{"formula": "stack of monoclinic ZrO2(010) between TiN(001) electrodes", "case": "interface 2", "xc": "r2SCAN meta-GGA", "remark": "one small model of the interface; the same calculation in HSE06 failed its lab check", "conduction band offset between the metal Fermi level and the oxide, E_CBM − E_F [eV]": 0.35}